Computed values

tetragonal CaSO4 (anhydrous calcium sulfate) (I4_1/a)
functional: r2SCAN
hole mass (harmonic mean over directions): 4.600 m_e

monoclinic GaHg2NaSe3S (Cm)
functional: PBEsol
hole mass (harmonic mean over directions): 0.175 m_e